DFT results

Task: estimate the HSEsol result for ordered W0.5Mo2.5Al [P-4m2, #115].
Answer: V/N 14.7 Å³/atom